compound; symmetry; case; theory; shortest distance from Sb to the nearest Sb [Å]; shortest distance from Sb to the nearest Ir [Å]; shortest distance from Ir to the nearest Ir [Å]
Ir; Fm-3m; random substitution of iridium by antimony, 2.9 per 100 lattice sites; PBEsol; 2.99; 2.65; 2.65